Computed values

Mo–CO bond cleavage in adsorbed Mo(CO), giving Mo* + CO*, on Mo(321) was studied in rev-vdW-DF2, where its Mo-C distance in the transition state (breaking bond) equals 2.79 Å, its magnitude of the transition state's imaginary frequency (rigid slab) equals 56 cm-1, its net Bader charge on the adsorbate in the transition state equals -0.55 e and its zero-point correction to the forward barrier equals 0.02 eV.